Simulation summary

Formula; Space group; Functional; Remark; Formation energy [eV/atom]
YTaN2O; #26; r²SCAN; -; -2.2
Ca2Mg10AlGa3; #5; HSE; -; -0.2
scandium orthotantalate (ScTaO4); #31; rMS-RPBEl; doubtful: it includes the strain energy of another functional's geometry; -3.0
KNa2Au3P2; #166; vdW-DF-cx; -; -0.4
RuIrCo4; #38; r²SCAN; doubtful: it includes the strain energy of another functional's geometry; 0.1
NbW3S8; #166; PET-OMat-S (machine-learned potential); doubtful: it includes the strain energy of another functional's geometry; -0.6
Sr2Ag4TeS3; Amm2; HSE; -; -0.9
Cu5Al; #189; PET-OMAD-S (machine-learned potential); -; -0.1
Ag4Cu; #87; r2SCAN+SOC; doubtful: it includes the strain energy of another functional's geometry; 0.1
Ce3SnS8; #221; GGA-PBEsol; -; -1.3
Ta2Fe3Co; #194; HSE; doubtful: it includes the strain energy of another functional's geometry; 0.0
Cd3ZnS3Te; P3m1; r2SCAN+SOC; doubtful: it includes the strain energy of another functional's geometry; -0.7